Compound	Case	Method	Remark	Result
Al(CH$_3$)Br* → Al(CH$_3$)* + Br* on Mo(111)	-	r²SCAN+rVV10//rev-vdW-DF2	this method puts whole depositions too far uphill	reaction energy with each species adsorbed separately -0.43 eV
surface reaction cyclo[C(C(C)(CH$_2$))CHCHC(CH$_2$)CHCH](a) → cyclo[C(C(C)(CH))CHCHC(CH$_2$)CHCH](a) + H(a) on the Ru(0001) facet	-	optB88-vdW//rev-vdW-DF2	not checked against measurements	reaction energy with each species adsorbed separately 0.29 eV
Ir(CH$_2$CHCH$_2$)(CO)$_2$* → Ir(CH$_2$CHCH$_2$)(CO)* + CO* on Al/Ir-terminated IrAl(110)	-	optB88-vdW//rev-vdW-DF2	this method puts whole depositions too far uphill	reaction energy with each species adsorbed separately -0.49 eV
cyclo[CH(SiCl)CHCHCHCH]* -> (Cp)* + SiCl* on Si-terminated Mo$_3$Si(110)	-	optB88-vdW//rev-vdW-DF2	not checked against measurements	reaction energy with each species adsorbed separately 0.07 eV
hydroxylated m-ZrO$_2$(-111) with 4.5 × 10¹⁴ bridging OH/cm²	reaction O-H* + SiMe2(NMe2)2 → O-SiMe2(NMe2)* + HNMe2 (SiMe2(NMe2)2 = bis(dimethylamino)dimethylsilane), 1.33 nm² periodic slab model	rev-vdW-DF2//r²SCAN+rVV10	not checked against measurements	ΔE, separated reactants → adsorbed products -1.73 eV; ΔE$_r$ for non-interacting reactants going to non-interacting products -1.38 eV; energy required to desorb the gaseous product 0.35 eV
the reaction SiCl2I* → SiCl2* + I* on Si-terminated tetragonal MoSi2(112)	-	rev-vdW-DF2	not checked against measurements	reaction energy with each species adsorbed separately -0.40 eV
non-crystalline Si$_3$N$_4$ with 4.3 surface NH$_2$ and 4.3 surface NH per square nanometer	reaction [C4H10O3Si]H* + HfCp(NMe2)3 → [C4H10O3Si]Hf(C5H5)(NMe2)2* + HNMe2 (HfCp(NMe2)3 = (cyclopentadienyl)tris(dimethylamido)hafnium) at a full inhibitor layer of butyltrihydroxysilane (bound by Si(nBu)(OH)3 + NH2* → SiC4H11O3* + NH3; 3.4 per nm²), 1.16 nm² periodic slab model	rev-vdW-DF2//r²SCAN+rVV10	not checked against measurements; its edge-sharing tetrahedra may be unusually reactive; one patch of a glass that a learned potential made; the slab has a lower form	ΔE, separated reactants → adsorbed products 0.01 eV
the reaction SiI2* → SiI* + I* on Si-terminated MnP-type RhSi(011) (axes b < a < c)	-	rev-vdW-DF2	not checked against measurements	reaction energy with each species adsorbed separately 0.03 eV
a-HfO$_2$ with a surface OH coverage of 6.7 per nm²	reaction [C4H9S]* + Hf(MeCp)2Me2 → Me* + [C4H9S]Hf(MeCp)2Me (Hf(MeCp)2Me2 = dimethylbis(methylcyclopentadienyl)hafnium) at a full inhibitor layer of butanethiol (bound by BuSH + OH* → C4H9S* + H2O; 3.3 per nm²), 1.19 nm² periodic slab model	r²SCAN+rVV10	not checked against measurements; one patch of a glass that a learned potential made; the separated products may be too high	ΔE$_r$ for non-interacting reactants going to non-interacting products 0.41 eV
the reaction CH3C(CH3)(O)NC(CH3)N* → CH3C(CH3)NC(CH3)N* + O* on Cu(111)	-	optB88-vdW//rev-vdW-DF2	not checked against measurements	reaction energy with each species adsorbed separately 0.23 eV
otherwise H-covered 4H-SiC(0001) with bilayer steps	reaction SiHCl(g) → SiHCl* (addition to dangling bonds; one Si atom bonds to the bare site) at a bare C atom at a step's edge, a neighbouring C bears H, 2.62 nm² cell	ωB97M-V//r²SCAN+rVV10	not checked against measurements	overall reaction energy, from the separated reactants to the product -2.37 eV
dried amorphous SiO2, with strained, exposed Si and 1.4 free OH per nm²	reaction O-H* + SiMe3(NMe2) → O-SiMe3* + HNMe2 (first ligand exchange), 1.45 nm² simulation cell	RPBE//r²SCAN+rVV10	not checked against measurements; one patch of a glass that a learned potential made	energy change on going from the separated reactants to the separated products -0.65 eV; reaction energy to the adsorbed product state, referenced to the separated reactants, before desorption -0.17 eV; energy of desorption of the gaseous product -0.49 eV
Ti(NH)Br* → TiBr* + NH* on N/Ti-terminated TiN(100)	-	RPBE//rev-vdW-DF2	this method puts whole depositions too far uphill	reaction energy with each species adsorbed separately 2.23 eV
hydrogenated amorphous silicon-carbon alloy (a-SiC:H) with 42 at.% H (model composition Si$_{40}$C$_{44}$H$_{60}$)	reaction Si-H + H2O → Si-OH + H2 of one molecule with one Si-H bond, single 1.48 Å bond chosen as typical, d(Si–H) = 1.48 Å and d(Si–C) = 1.87, 1.89, 1.90 Å at the attacked Si, leaving H coordinated to 1 Si	r²SCAN+rVV10	this method missed its lab check on reaction energies; the glass is a bond-switching model	ΔE$_{rxn}$ (vs. free molecule + empty glass, by-product removed to the gas phase, negative = favourable) -0.75 eV
AlH(CH$_3$)$_2$* + TiBr$_4$* → AlH(CH$_3$)$_2$Br* + TiBr$_3$* on Al$_3$Ti(110) (Al termination)	-	optB88-vdW//rev-vdW-DF2	this method puts whole depositions too far uphill; the program warned about an electronic state	reaction energy with each species adsorbed separately 0.13 eV
step WBr$_2$* + H* → WBr* + HBr* on the Si-terminated (112) facet of the tetragonal phase of WSi$_2$	-	r²SCAN+rVV10//rev-vdW-DF2	this method puts whole depositions too far uphill	reaction energy with each species adsorbed separately 1.79 eV